DFT results

| Formula | Space group | Method | Reflectance (λ = 450 nm) [%] | Reflectance (λ = 550 nm) [%] | Reflectance (λ = 633 nm) [%] | Reflectance (λ = 650 nm) [%] |
|---|---|---|---|---|---|---|
| ScAg2Au8 | C2/m | r²SCAN | 53 | 62 | 70 | 71 |